Simulation summary

GaMg8 (#139), (001) face, 8.8 Å film by hybrid DFT (HSE06) (remark: doubtful) -> electronic DOS in a window of about ±0.2 eV centered on the Fermi energy 0.425 states/eV per atom
L21 Ru2SiTi, (110) face, 10.5 Å film by hybrid DFT (HSE06) -> work function 4.23 eV
Se3Y4Zn (#139) by vdW-DF -> electronic DOS in a window of about ±0.4 eV centered on the Fermi energy 0.490 states/eV per atom
PtPd3Te8 (P-3m1) by DFT (PBEsol) -> electronic DOS in a window of about ±0.4 eV centered on the Fermi energy 0.466 states/eV per atom, G_VRH 34.10 GPa, Young's modulus (Voigt–Reuss–Hill average) 87.99 GPa, elastic constant C11 138.6 GPa, elastic constant C12 53.78 GPa, elastic constant C13 46.83 GPa
Bi2NiO8Pt (#10), Zr_Bi center, 1 in 4 by HSEsol -> total spin magnetic moment of the cell 2.948 μ_B, maximum local spin moment 1.443 μ_B
Ge11Sn (#146), N_Ge center (site 2 of 7), 1 in 44 by HISS -> electronic DOS in a window of about ±0.4 eV centered on the Fermi energy 0.061 states/eV per atom
Co3Fe2Ni2 (#160), (11-20) face, 6.2 Å film by r2SCAN+rVV10 -> electronic DOS in a window of about ±0.2 eV centered on the Fermi energy 0.808 states/eV per atom, spin polarization near the Fermi level -61.47 %, maximum local spin moment 3.266 μ_B
KTe2Tl (#140), I_Te center, 1 in 16 by hybrid DFT (HSE06) (remark: doubtful) -> ΔE_sub -0.38 eV